Simulation summary

1. tetragonal MgLaGa2Al (space group I-4m2, tetragonal), (100) slab, 10.8 Å film: MACE-MPA-0 (machine-learned potential) specific surface energy 0.97 J/m2